TaZrC2 (10-14) surface (R-3m, no. 166); r2SCAN; vacuum work function 3.44 eV
Cs4Li4Cu2Ga2Se5S3 (P2); a fit to the RPA's screening (on r²SCAN's bands); inverse screening length 1.20 Å⁻¹
LaCuOSe (P4/nmm), (101) surface; r2SCAN; surface energy σ 0.74 J/m^2
TaAg3Te4 (P-43m, no. 215), H at an interstitial site; the study of a defect (r²SCAN, against HSE06's band edges); formation energy of the defect with the Fermi level at mid-gap, under growth conditions that favour it 1.82 eV